{"formula": "diffusion of the pair of substitutional B and a vacancy on Si sites along the (211) twin boundary in C11b MoSi2", "xc": "RPBE", "remark": "not checked against measurements", "E_seg relative to the same defect in bulk MoSi2 (negative = bound) [eV]": -1.76}
{"formula": "diffusion of the Si vacancy along the coincidence interface of tetragonal MoSi2(110) with Ti(0001)", "case": "domain matching at 4:9 surface unit cells, 0.1° twist, Ti carrying strains of 2.8% and 2.5%", "xc": "r2SCAN", "remark": "this method missed its lab check; an idealized interface", "E_seg relative to the same defect in bulk MoSi2 (negative = bound) [eV]": -1.27}